DFT results

| crystal | symmetry | functional | theoretical density [g cm⁻³] | signed distance to the hull of all other phases (positive above) [meV atom⁻¹] | cohesive energy Ec [eV/atom] | measured |
|---|---|---|---|---|---|---|
| TlAl3Te5 | Cc | DFT (r2SCAN) | 4.74 | 11 | 3.24 | - |
| chalcopyrite MgSiN2 | - | DFT-PBE | 3.09 | 29 | 5.27 | MgSiN2 (Pna21): density 3140 kg/m³ (ceramic, 300 K) |